Formula; Case; Method; Remark; Result
adsorbate-free Si(100) with tilted dimers in a p(2×2) arrangement; "band of the rock of CH3 bonded to C (mixed with the C-C stretch of CH3 bonded to C; rock of CH3 bonded to N; the lower in wavenumber of 2 such; 3 modes per cell) at the reacting site after the step Hf(NEtMe)4 → Hf(NEtMe)3* + NEtMe*, 1.2 nm² supercell"; r2SCAN+rVV10; "not checked against measurements; the product may have lower forms"; IR intensity per cell with the field normal to the surface 0.7 km/mol
OH-terminated α-cristobalite SiO₂(101) with 4.9 single Si-OH groups per nm²; "band of the antisymmetric C-H stretch of CH3 bonded to N (the higher in wavenumber of 2 such; 6 modes per cell) at the reacting site after the step Zr-O-H* + Hf(NMe2)4 → Zr-O-Hf(NMe2)3* + HNMe2 (earlier: ZrCl4 binds at O-H and loses Cl as HCl, then H2O replaces the grafted group's Cl with OH, releasing HCl (three times)), 1.6 nm² supercell"; rev-vdW-DF2; "not checked against measurements; the product may have lower forms"; IR intensity per cell with the field normal to the surface 22 km/mol
hydroxylated α-Al2O3(0001), with 15.3 bridging OH per nm²; "band of the antisymmetric C-H stretch of CH3 bonded to C (mixed with the C-H stretch of CH2 bonded to two C; 2 modes per cell) at the reacting site after the step O-H* + Si(nPr)Cl3 → O-Si(nPr)Cl2* + HCl, 1.4 nm² cell"; DFT-PBEsol; "not checked against measurements; the product may have lower forms"; IR intensity per cell with the field normal to the surface 10 km/mol
clean Ru(0001); band of the torsion of CH3 bonded to N (6 modes per cell) at the reacting site after the step Ti(NMe2)4 → Ti(NMe2)3* + NMe2*, 1.0 nm² supercell; DFT-PBEsol; "not checked against measurements; the product may have lower forms"; IR intensity per cell with the field normal to the surface 5.8 km/mol
NH₂/NH-terminated β-Si₃N₄(0001) (6.0 NH₂ nm⁻², 6.0 NH nm⁻²); "band of the rock of CH3 bonded to N (the higher in wavenumber of 2 such; 3 modes per cell) at the reacting site after the step N-H* + Hf(NMe2)4 → N-Hf(NMe2)3* + HNMe2, 1.5 nm² supercell"; DFT-PBEsol; "not checked against measurements; the product may have lower forms"; IR intensity per cell with the field normal to the surface 13 km/mol
a-InGaZnO₄ terminated by OH at an areal density of 6.9 nm⁻²; "band of the Ga-O stretch of O bonded to Ga, In and Zn (mixed with the Zn-O stretch of O bonded to two Ga and two Zn; one mode per cell) at the reacting site after the step O-H* + ZnEt2 → O-ZnEt* + C2H6, 1.2 nm² supercell"; DFT-PBEsol; "not checked against measurements; one small patch, and a learned potential made the glass; the product may have lower forms; less sure, as it couples to atoms that were held; rough, from few k-points"; in-plane infrared intensity Ix + Iy per cell 490 km/mol